Computed values

Compound; Case; Method; Remark; Unrelaxed binding energy of SiCl (cost of removal as a neutral unit, all atoms fixed) [eV]
clean Si(100)-p(2×2) buckled-dimer surface after addition of 6.8 Cl atoms per nm²; recoil ejection of SiCl from the surface, recoil group: whole SiCl, direction: outward normal, Si-Si bonds to surface: 3, depth of group's Si below highest atom: 1.94 Å, cell: 1.18 nm², temperature: 0 K; r2SCAN+rVV10 on r2SCAN geometries; the same calculation in r2SCAN missed its lab check on differences between elements' cohesive energies; 6.50